DFT results

DFT (PBEsol) gives SrSc2S4 (I422) (using the SrAl2S4 cell parameters) (remark: doubtful) a ⟨ε∞⟩ of 6.362 and a mean long-wavelength refractive index of 2.522.